Simulation summary

[PBE] Pd2 Rh1, (0001) surface slab, approximately 14 Å thick, {111} in cubic notation, with nickel replacing the outermost palladium: average nearest-neighbor distance = 2.611 Å, vertical height h between the lowest and highest atoms = 10.79 Å, nearest-neighbour separation between a substitutional atom and the host film = 2.533 Å
[PBE] MnP-type NiSi (Pnma), (100) surface, 10.4 Å film: average nearest-neighbor distance = 2.283 Å, extent of the slab's atomic coordinates along the surface normal = 9.451 Å, minimum interatomic distance = 2.243 Å
[PBE] cuprite (Cu2O), (1 1 1) surface, slab thickness = 5.0 Å: average nearest-neighbor distance = 1.848 Å, extent of the slab's atomic coordinates along the surface normal = 4.032 Å, minimum interatomic distance = 1.824 Å
[PBEsol] rhombohedral Cd1 Hg1 Se1 Te1 (R3m, #160), (11-20) surface, slab thickness = 6.7 Å: average nearest-neighbor distance = 2.645 Å, extent of the slab's atomic coordinates along the surface normal = 4.988 Å, minimum interatomic distance = 2.579 Å